formula; symmetry; theory; remark; E_mix (ref. Li₆AsBi and Li₆AsP, both P6̄m2) [meV/atom]
Li₁₂As₂BiP; Imm2; HSE06; doubtful: it includes the strain energy of another functional's geometry; 5.193